First-principles data

When ordered Ge0.125Si0.875C (space group P3m1) (+1% uniaxial deformation along [0001]) is calculated with r2SCAN, the calculated E_g (direct) is 3.740 eV.
When AuCuSn2 (space group Pnnm) (+3% biaxial strain parallel to (100)) is calculated with PBE, the mean atomic volume is 22.6 Å3/atom.
We ran PBE on A-site-ordered spinel CuGaCr4S8 (+2% uniaxial deformation along [111]) and found that its mean atomic volume is 17.9 Å3/atom.
When MgSnO2 (space group Imma) (uniaxial strain ∥ [010]: +1.5%, transverse dimensions constant) is calculated with r2SCAN+rVV10, the calculated band-gap energy is 2.02 eV.
When ordered In0.5Ga0.5P (space group R-3m) is calculated with PBE, the mean atomic volume is 19.2 Å3/atom.
When InAs (-1% uniaxial deformation along [111]) is calculated with r2SCAN, the total energy per atom referenced to zero strain is 0.826 meV per atom and the uniaxial stress (+ tensile, − compressive) is -0.925 GPa.
We ran MACE-MPA-0 (machine-learned potential) on Fe3C2 (space group I4/mmm) (+1.5% biaxial strain parallel to (001)) and found that its mean atomic volume is 9.2 Å3/atom.
We ran PBE on SrRuO3 (space group I4/mcm) and found that its a-axis length is 5.560 Å, its unit-cell parameter c is 8.045 Å, its mass density is 6.322 g cm⁻³ and its average distance from each atom to its closest neighbor is 2.116 Å. Measurements on SrRuO3 (orthorhombic perovskite, Pnma) find a density of 6518 kg/m³.